First-principles data

With DFT-r2SCAN, we obtain for Cs2Li2TiTe4 (P2) an orientationally averaged effective hole mass (harmonic average) of 0.677 m₀. Calculations on Mg2Sn3O8 (C2/m) with DFT-PBEsol (remark: doubtful) yield an orientationally averaged effective hole mass (harmonic average) of 2.111 m₀. Calculations on monoclinic Mg2Ge2PSb2As (C2) with mTASK yield an orientationally averaged effective hole mass (harmonic average) of 0.254 m₀. With AM05, we obtain for In4GaP4As (Imm2) an orientationally averaged effective hole mass (harmonic average) of 0.126 m₀.